Calculated properties

| Formula | Symmetry | Theory | C11 [GPa] | C12 [GPa] | C44 [GPa] |
|---|---|---|---|---|---|
| cubic CaLa6Se8 | No. 225 | r²SCAN+rVV10 | 157 | 19.2 | 20.0 |